DFT results

optB88-vdW//r2SCAN+rVV10 predicts that the reaction [C5H6O2]H* + Ta(NMe2)5 → [C5H6O2]Ta(NMe2)4* + HNMe2 (Ta(NMe2)5 = pentakis(dimethylamido)tantalum) at a full inhibitor layer of acetylacetone (enol) (bound by Hacac → C5H7O2* + ½ H2; 2.5 per nm²) on bare Ru(0001) (1.57 nm² cell) (remark: not checked against measurements) has an energy change of reaction from isolated reactants to adsorbed products of -1.51 eV and a ΔE, separated reactants → separated products of -0.84 eV. rev-vdW-DF2 predicts that the bond scission of adsorbed CH2CH that gives CH2* and CH* on Si-terminated WSi2(112) with the tetragonal crystal structure (remark: not checked against measurements; the surface itself rearranges) has a ΔEr (each adsorbed species calculated separately) of -0.34 eV. r2SCAN+rVV10//rev-vdW-DF2 predicts that the surface reaction SiCl3F_ads → SiCl2F_ads + Cl_ads on tetragonal MoSi2(110) terminated by both Mo and Si atoms (remark: not checked against measurements) has a ΔEr (each adsorbed species calculated separately) of -0.34 eV. rev-vdW-DF2//r2SCAN+rVV10 predicts that the reaction Ru(cymene)(chd·H)* + H2 → RuH(cymene)* + chd·H2 on methylated amorphous SiO2 (a model of SiOCH), with 2.8 Si-CH3 and 1.4 OH per nm², carrying the product of O-H* + Ru(cymene)(chd) → O-Ru(cymene)(chd·H)* (surface cell area 1.45 nm²) (remark: not checked against measurements; one patch of a glass that a learned potential made; the slab may have a lower form) has an energy change of reaction from isolated reactants to adsorbed products of 0.05 eV, a ΔE, separated reactants → separated products of 0.42 eV and an energy required to desorb the gaseous product of 0.38 eV.